First-principles data

When a (1 1 0)-oriented surface of strontium magnesium tungstate (space group Fm-3m) (terminated by 2 O, with Sr2MgWO2 beneath) is calculated with r2SCAN meta-GGA, the vertical relaxation of surface oxygen (negative towards the centre of the slab) is -0.09 angstrom.

We ran r2SCAN+rVV10 on a (1 0 -1)-oriented surface of SrRhSb (space group P2_1/c) (Rh-terminated, with SrSb beneath) and found that its vertical relaxation of surface rhodium (negative towards the centre of the slab) is -1.61 angstrom.

We ran r2SCAN meta-GGA on the (100) surface of Pr(HF)(BF4)2F (space group P21/m) (ending in F (out of F3B) over F, B (out of FB), 2 F, F (out of FB), F2B (out of F3B) and Pr) and found that its vertical relaxation of surface fluorine (negative towards the centre of the slab) is -0.38 angstrom.

When a (0 1 3)-oriented surface of MnPd2 (space group Pnma) (MnPd2-terminated, with MnPd2 beneath) is calculated with r2SCAN meta-GGA, the vertical relaxation of surface palladium (negative towards the centre of the slab) is -0.03 angstrom and the vertical relaxation of surface manganese (negative towards the centre of the slab) is -0.06 angstrom.

We ran r2SCAN+U+rVV10 on a (2 0 -1)-oriented surface of Rb2WBr6 (space group C2/m) (RbBr3-terminated, with W beneath) and found that its vertical relaxation of surface bromine (negative towards the centre of the slab) is 0.02 angstrom and its vertical relaxation of surface rubidium (negative towards the centre of the slab) is -0.24 angstrom.

We ran r2SCAN meta-GGA on a (0 0 1)-oriented surface of sodium pyrosulfate (space group P-1) (O-terminated, with 2 O beneath) and found that its vertical relaxation of surface oxygen (negative towards the centre of the slab) is -0.09 angstrom.

We ran r2SCAN meta-GGA on a (11-21)-oriented surface of ScCo3Si2 (space group P6/mmm) (terminated by half a layer of Co, with ScCo2Si2 beneath) and found that its vertical relaxation of surface cobalt (negative towards the centre of the slab) is -0.49 angstrom.

When a (1 1 0)-oriented surface of Ni(O2)2F2 (space group Pca2_1) (O-terminated, with O and O beneath) is calculated with r2SCAN+rVV10, the vertical relaxation of surface oxygen (negative towards the centre of the slab) is 0.01 angstrom.

We ran r2SCAN meta-GGA on a (1 0 1)-oriented surface of V5SiC2 (space group I4/mcm) (terminated by half a layer of V, with V and C beneath) and found that its vertical relaxation of surface vanadium (negative towards the centre of the slab) is -0.16 angstrom.

We ran r2SCAN+rVV10 on a (0 0 1)-oriented surface of PSe (space group P2_1/c) (P-terminated, with Se beneath) and found that its vertical relaxation of surface phosphorus (negative towards the centre of the slab) is 0.06 angstrom.

When a (0 1 0)-oriented surface of K3DyAs2S8 (space group C2/c) (terminated by K (out of KS2), with half a layer of K, 2 S (out of KS2) and 2 As beneath) is calculated with r2SCAN+rVV10, the vertical relaxation of surface potassium (negative towards the centre of the slab) is -0.36 angstrom.

We ran r2SCAN+rVV10 on a (10-17)-oriented surface of TlGdTe2 (space group R-3m) (terminated by half a layer of Tl, with Te beneath) and found that its vertical relaxation of surface thallium (negative towards the centre of the slab) is -0.23 angstrom.

We ran r2SCAN+rVV10 on a (0 1 0)-oriented surface of orthorhombic silicon diarsenide (As-terminated, with 2 As beneath) and found that its vertical relaxation of surface arsenic (negative towards the centre of the slab) is -0.06 angstrom.

We ran r2SCAN+rVV10 on the (111) surface of CaLaSb4 (space group Cmmm) (ending in Sb over Sb and CaLa) and found that its vertical relaxation of surface antimony (negative towards the centre of the slab) is -0.21 angstrom.

When a (10-11)-oriented surface of D019 MoRh3 (space group P6_3/mmc) (MoRh-terminated, with 2 Rh beneath) is calculated with r2SCAN meta-GGA, the vertical relaxation of surface molybdenum (negative towards the centre of the slab) is -0.25 angstrom and the vertical relaxation of surface rhodium (negative towards the centre of the slab) is -0.11 angstrom.

When the (001) surface of WMo2O6 (space group P42/mnm) (ending in Mo over 2 O) is calculated with r2SCAN+U, the vertical relaxation of surface molybdenum (negative towards the centre of the slab) is -0.16 angstrom.